DFT results

| crystal | space group | method | result |
|---|---|---|---|
| tetragonal MgAu2O4 | I41/a, tetragonal | r2SCANh | net magnetization 0.00 Bohr magnetons per atom |
| monoclinic copper(II) molybdate | C2/c, monoclinic | r2SCAN+U | E_hull (compound itself excluded from the hull) 38 meV atom⁻¹ |